Task: estimate the r2SCAN meta-GGA result for Zr5Ru6Sb [Immm, orthorhombic].
Answer: unscreened Drude plasma energy 2.77 eV, smallest principal value of unscreened ħω_p 2.13 eV, lowest-energy plasmon 13.65 eV, fraction of incident sunlight absorbed by an opaque specimen 47 %, visible light transmittance of a 10 nm film 19 % and spectral width of the hyperbolic regime 0.00 eV

Q: What does r2SCAN meta-GGA give for MnNiRhSn [F-43m, cubic]?
A: The unscreened Drude plasma energy is 6.08 eV, the lowest-energy plasmon is 14.08 eV, the fraction of incident sunlight absorbed by an opaque specimen is 45 %, the visible light transmittance of a 10 nm film is 33 % and the mean imaginary part of the interband dielectric function from 800 to 2500 nm is 8.1.

Q: What does r2SCAN meta-GGA give for MnCoRuZn [F-43m]?
A: The unscreened Drude plasma energy is 2.37 eV, the lowest-energy plasmon is 15.13 eV, the plasmonic figure of merit −ε′/ε″ at 633 nm is 0.01, the fraction of incident sunlight absorbed by an opaque specimen is 39 %, the visible light transmittance of a 10 nm film is 16 % and the mean imaginary part of the interband dielectric function from 800 to 2500 nm is 48.

Q: What does r2SCAN meta-GGA give for CaMg2Cu2Sn2 [R-3m, rhombohedral]?
A: The unscreened Drude plasma energy is 4.11 eV, the smallest principal value of unscreened ħω_p is 3.39 eV, the lowest-energy plasmon is 0.99 eV, the width Δ(ħω) of the transparency band above the plasmon is 0.00 eV, the fraction of incident sunlight absorbed by an opaque specimen is 51 % and the visible light transmittance of a 10 nm film is 23 %.

Q: What does r2SCAN meta-GGA give for LaMgGa [Pnma, orthorhombic]?
A: The unscreened Drude plasma energy is 1.65 eV, the smallest principal value of unscreened ħω_p is 1.43 eV, the lowest-energy plasmon is 12.12 eV, the plasmonic figure of merit −ε′/ε″ at 633 nm is 0.01, the fraction of incident sunlight absorbed by an opaque specimen is 41 % and the visible light transmittance of a 10 nm film is 21 %.

Q: What does r2SCAN meta-GGA give for Y2ScGaO [P4/mmm, tetragonal]?
A: The unscreened Drude plasma energy is 3.74 eV, the smallest principal value of unscreened ħω_p is 3.68 eV, the lowest-energy plasmon is 9.09 eV, the plasmonic figure of merit −ε′/ε″ at 633 nm is 0.08, the fraction of incident sunlight absorbed by an opaque specimen is 46 % and the visible light transmittance of a 10 nm film is 24 %.

Q: What does r2SCAN meta-GGA give for ScHf2ZrP4 [P2/m, monoclinic]?
A: The unscreened Drude plasma energy is 5.58 eV, the smallest principal value of unscreened ħω_p is 5.38 eV, the lowest-energy plasmon is 19.03 eV, the fraction of incident sunlight absorbed by an opaque specimen is 44 %, the visible light transmittance of a 10 nm film is 45 % and the spectral width of the hyperbolic regime is 0.00 eV.

Q: What does r2SCAN meta-GGA give for Ni2FeAl [I4/mmm, tetragonal]?
A: The unscreened Drude plasma energy is 6.46 eV, the smallest principal value of unscreened ħω_p is 6.38 eV, the lowest-energy plasmon is 16.91 eV, the fraction of incident sunlight absorbed by an opaque specimen is 38 %, the visible light transmittance of a 10 nm film is 21 % and the spectral width of the hyperbolic regime is 0.00 eV.